Calculated properties

compound; symmetry; system; theory; remark; substitution energy [eV]
HfZr3Bi4; Pmmn; Ta substituting for Hf, 1 in 4; MACE-MPA-0 (machine-learned potential); -; 1.07
barium vanadium oxide (Ba3V4O13); C2/c, no. 15; H at the O position (site 1 of 7), on 1 of 26 sublattice sites; GGA-PBEsol; -; 5.07
CrPt2Au intermetallic; P4/mmm, no. 123; Zn at the Pt position, on 1 of 16 sublattice sites; PET-OMat-S (machine-learned potential); -; -0.18
face-centered tetragonal In; -; Ni on a lattice site, on 1 of 32 sublattice sites; TM; doubtful: it includes the strain energy of another functional's geometry; 0.75
CaCu2O3; Pmmn; Sb substituting for Cu, 1 in 16; r²SCAN; -; -0.13
Ca3Pd2Au7 intermetallic; C2/m, no. 12; Zr at the Ca position (20-fold site), on 1 of 9 sublattice sites; HSE; -; 1.98
chalcopyrite AlAgS2; I-42d, no. 122; vanadium at the Al position, on 1 of 8 sublattice sites; r2SCAN+D3(BJ)-ATM; -; 0.92
Al2Ga3P3Sb2; Cm, no. 8; Ge at the P position (site 2 of 2), on 1 of 9 sublattice sites; PBEsol+D3(BJ); doubtful: it includes the strain energy of another functional's geometry; 1.25
hafnium zirconium chromium nitride (Hf2Zr3CrN6); P-3m1, no. 164; vanadium at the Hf position, on 1 of 6 sublattice sites; r²SCAN; doubtful: two programs disagree under PBEsol; 1.14
AgLaSeTe; P21/c, no. 14; I at the Te position, on 1 of 8 sublattice sites; r2SCAN+rVV10+SOC; doubtful: it includes the strain energy of another functional's geometry; 0.52
indium gallium aluminum arsenide (InGaAlAs3); C2, no. 5; Sb at the As position (next to 1 Al, 1 Ga and 2 In), on 1 of 18 sublattice sites; GGA-PBEsol; -; 0.61
ThSi2-type YSi2; I41/amd, no. 141; Pb at the Y position, on 1 of 10 sublattice sites; MACE-MPA-0 (machine-learned potential); doubtful: it relaxed to a cell whose proportions differ from the given one's by over 8%; 3.99